First-principles data

When HfZrMo2O10 [P-1] is calculated with CHGNet 0.3.0+D3(BJ) (machine-learned potential) (remark: doubtful: the cell and its end members may not have kept one structure), the E_mix (ref. ZrMoO5 and HfMoO5, both C2/c) is -0.343 meV per atom.